Calculated properties

rev-vdW-DF2//r²SCAN+rVV10 predicts that the etch step SOCl2(g) → Cl (on 1 Ni) + SOCl (on 2 Ni and 1 O), with the surface's Ni-O parted (SOCl2 breaking its S-Cl bond) on unpassivated NiO(100) surface (cell area 1.38 nm²) (remark: not checked against measurements; no Hubbard U; other bonds change too) has an energy change for the same dissociation on going from isolated reactants to the most stable product identified (whose bonding need not match the equation) of -1.73 eV.